DFT results

With transition-state theory on rev-vdW-DF2//r²SCAN+rVV10, we obtain for the reaction O-Si(SiCl3)Cl2* + H → O-Si(SiCl3)Cl* + HCl (ligand's removal by a hydrogen atom; following O-H* + Si2Cl6 → O-Si(SiCl3)Cl2* + HCl; the grafted Si is bonded to one O of the surface; SiCl3 = trichlorosilyl) on α-cristobalite SiO2(101) with 4.9 single silanols per nm² (1.63 nm² cell) (remark: not checked against measurements) a log10 of the reaction rate per free site in s⁻¹ from the gas at 1 Torr and 100 °C of 1.1, a log10 of the reaction rate per free site in s⁻¹ from the gas at 1 Torr and 200 °C of 2.0, a log10 of the reaction rate per free site in s⁻¹ from the gas at 1 Torr and 300 °C of 2.6 and a log10 of the reaction rate per free site in s⁻¹ from the gas at 1 Torr and 400 °C of 3.1. Calculations on the ligand transfer F* + In(CH3)3 → CH3* + InF(CH3)2, which hands CH3 to a top Hf atom (originally bonded to 5 F and 3 O) on HfO2(-111) (monoclinic, fluorinated surface, 18.3 F/nm²) (1.31 nm² cell) with transition-state theory on RPBE//r²SCAN+rVV10 (remark: r2SCAN+rVV10 missed its lab check on barriers; a barrierless path may exist; a lower path may exist; the products lie above the transition state; the starting site has a lower form; the surface is metastable, as it has a lower form) yield a log10 of the reaction rate per free site (s⁻¹) from the gas at 1 Torr and 150 °C of -14.4, a log10 of the reaction rate per free site (s⁻¹) from the gas at 1 Torr and 250 °C of -11.7 and a log10 of the reaction rate per free site (s⁻¹) from the gas at 1 Torr and 350 °C of -9.9. With transition-state theory on HSE06-D3(BJ)//r²SCAN+rVV10 with a ωB97M-V cluster correction, we obtain for the etch step (*Ge)(*GeH)GeF2 + HCl(g) → (*Ge)GeClF2 + *GeH2 (HCl breaking the Ge-Ge chain bond; once the site has reacted with 1 HF) on Ge(110) surface with each topmost Ge atom bonded to one H atom (1.36 nm² cell) (remark: r2SCAN+rVV10 missed its lab check on barriers) a log10 of the reaction rate per free site in s⁻¹ from the gas phase at 1 Torr and 25 °C of -26.0, a log10 of the reaction rate per free site in s⁻¹ from the gas phase at 1 Torr and 250 °C of -13.6, a log10 of the reaction rate per free site in s⁻¹ from the gas phase at 1 Torr and 600 °C of -6.9, a log10(k/s⁻¹) for barrier crossing from the adsorbed state at 25 °C of -19.8 and a log10(k/s⁻¹) for barrier crossing from the adsorbed state at 250 °C of -6.1. Calculations on the etch step (*Si)2(*SiH)SiF + H2O2(g) → (*Si)2SiF(OH) + *SiH(OH) (H2O2 breaking the Si-Si dimer bond) on Si(100)-(2×1), with one H on each dimer atom (1.18 nm² cell) with transition-state theory on RPBE//r²SCAN+rVV10 (remark: r2SCAN+rVV10 missed its lab check on barriers; a higher saddle may lie on the way; a lower path may exist; a structure isn't fully relaxed; other bonds change too) yield a log10 of the reaction rate per free site (s⁻¹) from the gas at 1 Torr and 25 °C of -20.3, a log10 of the reaction rate per free site (s⁻¹) from the gas at 1 Torr and 250 °C of -10.8 and a log10 of the reaction rate per free site (s⁻¹) from the gas at 1 Torr and 600 °C of -5.5. Calculations on the reaction SiHCl3(g) → SiHCl2* + Cl* (dissociative adsorption) at the two atoms of one dimer (bare Si and bare Si) on H-passivated Si0.5Ge0.5(001)-2×1, except at the reaction site, pseudomorphic to Si with −2.0% in-plane strain (2.36 nm² cell) with transition-state theory on RPBE//r²SCAN+rVV10 (remark: r2SCAN+rVV10 missed its lab check on barriers; one random arrangement of the alloy) yield a log10 of the reaction rate per free site in s⁻¹ from the gas at 1 Torr and 400 °C of -3.1, a log10 of the reaction rate per free site in s⁻¹ from the gas at 1 Torr and 600 °C of -2.1, a log10 of the reaction rate per free site in s⁻¹ from the gas at 1 Torr and 800 °C of -1.4 and a log10 of the reaction rate per free site in s⁻¹ from the gas at 1 Torr and 1000 °C of -0.9. Calculations on the reaction Mo(CO)6 → Mo(CO)5* + CO (neutral ligand's displacement) on NH2/NH-terminated β-Si3N4(0001) (6.0 NH2 nm⁻², 6.0 NH nm⁻²) (1.50 nm² cell) with transition-state theory on ωB97M-V//r²SCAN+rVV10 (remark: not checked against measurements) yield a log10 of the reaction rate per free site in s⁻¹ from the gas at 1 Torr and 100 °C of -12.1, a log10 of the reaction rate per free site in s⁻¹ from the gas at 1 Torr and 200 °C of -9.3, a log10 of the reaction rate per free site in s⁻¹ from the gas at 1 Torr and 300 °C of -7.5, a log10 of the reaction rate per free site in s⁻¹ from the gas at 1 Torr and 400 °C of -6.2, a log10(k/s⁻¹) from the adsorbed state at 100 °C of -5.6 and a log10(k/s⁻¹) from the adsorbed state at 200 °C of -1.8. With transition-state theory on ωB97M-V//r²SCAN+rVV10, we obtain for the reaction H(g) + F* → HF(g) (abstraction by a radical) at a surface C atom at a step's edge on otherwise H-covered 4H-SiC(0001) with bilayer steps (a neighbouring C bears H, 2.62 nm² cell) (remark: r2SCAN+rVV10 missed its lab check on barriers; a barrierless path may exist) a log10 of the reaction rate per free site in s⁻¹ from the gas at 1 Torr and 1100 °C of 2.6, a log10 of the reaction rate per free site in s⁻¹ from the gas at 1 Torr and 1350 °C of 3.1 and a log10 of the reaction rate per free site in s⁻¹ from the gas at 1 Torr and 1600 °C of 3.5.